First-principles data

Formula & Space group & System & Functional & Remark & Result \\
\hline
FeSi-type ruthenium monosilicide & - & copper interstitial defect ($\mathrm{Cu_{i}}$) & DD-RSH-CAM & - & minimum Cu–Si interatomic distance in charge state +1 2.08 Å; minimum Cu–Si interatomic distance in charge state 0 2.08 Å \\
ordered Ge$_{0.25}$Si$_{0.75}$ & P-4m2 & copper-on-silicon substitution ($\mathrm{Cu_{Si}}$), an ordered alloy, on the 2g site with 2 Si + 2 Ge neighbours at a mean 2.38 Å & DD-RSH-CAM & this charge state isn't settled & minimum Cu–Si interatomic distance in charge state +1 2.30 Å; Cu off-site displacement, q = +1 0.22 Å \\